Calculated properties

We ran r2SCAN on cubic LiSr2MnH6 in Fm-3m and found that its electron effective mass is 2.60 electron masses. When tetragonal Sr5OSe4 in I4 is calculated with r2SCAN+rVV10, the electron effective mass is 0.52 electron masses. We ran r2SCAN+U on rhombohedral Sr3NiPtO6 in R-3c and found that its electron effective mass is 8.50 electron masses. We ran r2SCAN on orthorhombic K2ZrF6 in Cmcm and found that its electron effective mass is 32.00 electron masses. When orthorhombic SbAsTe3 in Pnma is calculated with r2SCAN+rVV10, the electron effective mass is 0.19 electron masses. When trigonal NaTlZnF6 in P-31c is calculated with r2SCAN, the electron effective mass is 0.73 electron masses. When ReSbO2F8 in P21/c is calculated with r2SCAN+rVV10, the electron effective mass is 45.00 electron masses. We ran r2SCAN+rVV10 on Cs4HgAs2 in R-3m and found that its electron effective mass is 0.31 electron masses. When monoclinic InGaAl2O6 in C2/c is calculated with r2SCAN, the electron effective mass is 0.36 electron masses. When monoclinic Cm2Cl3 in C2/m is calculated with r2SCAN+rVV10, the electron effective mass is 10.00 electron masses. When orthorhombic TlNCl in Immm is calculated with r2SCAN+rVV10, the electron effective mass is 2.00 electron masses. When CaCuAsO4 in Imma is calculated with r2SCAN, the electron effective mass is 0.75 electron masses. When orthorhombic Li4Br3F in Pmn2_1 is calculated with r2SCAN, the electron effective mass is 0.48 electron masses. We ran r2SCAN on weberite-type Sm3TaO7 in Cmcm and found that its electron effective mass is 2.00 electron masses. When monoclinic LaAsS3 in P2_1/m is calculated with r2SCAN, the electron effective mass is 0.51 electron masses. We ran r2SCAN+U on monoclinic Ba2UZrO6 in C2/m and found that its electron effective mass is 2.90 electron masses.